N_O defect in amorphous InGaZnO4, at an O site originally bonded to Ga at 1.85 Å, Ga at 1.86 Å, Zn at 2.11 Å by DD-PBE0 (remark: a learned potential made the glass; not checked against measurements, and a related check on crystals missed; a single hole may be bound too weakly; one site in one model; includes a lasting rearrangement of the glass) -> effective correlation energy U -0.17 eV